We ran HSE06-D3(BJ)//r2SCAN+rVV10 on the reaction SiH2Cl2(g) → SiH2Cl* + Cl* (dissociative adsorption) at two neighbouring atoms of a step's edge (bare Si and bare Si) on otherwise H-covered Si(001)-(2×1) with SB steps (nonrebonded) (4.73 nm² cell) (remark: not checked against measurements) and found that its adsorption energy before reaction (negative if bound) is -0.53 eV and its reaction energy (from the separated reactants to the product) is -2.54 eV.

When the reaction O-H* + Hf(NEtMe)4 → O-Hf(NEtMe)3* + HNEtMe (first ligand exchange) on non-crystalline SiO2 with 4.1 surface OH per nm² (1.45 nm² cell) is calculated with HSE06-D3(BJ)//r2SCAN+rVV10 (remark: not checked against measurements; one patch of a glass that a learned potential made), the adsorption energy before reaction (negative if bound) is -1.48 eV, the reaction energy (from the separated reactants to the separated products) is -2.18 eV, the reaction energy (from the separated reactants to the adsorbed products, before desorption) is -2.40 eV and the desorption energy of the gaseous product is 0.21 eV.